Calculated properties

compound  space group  case  method  length of lattice vector a [Å]  lattice parameter c [Å]  density ρ [g/cm³]  mean nearest-neighbor separation [Å]  shortest center-to-vertex distance in the Mg coordination polyhedron [Å]  maximum distance from Mg to its first-shell neighbors [Å]
Mg₂ZnO₃  P3m1  P = 12 GPa  r2SCAN meta-GGA  3.393  12.43  4.340  1.959  1.959  2.084